We ran MACE-MPA-0 (machine-learned potential) on the (10-11) Co6Nb5Ta2 surface (R-3m, #166) (film thickness 12.6 Å) and found that its specific surface energy is 2.53 J m⁻².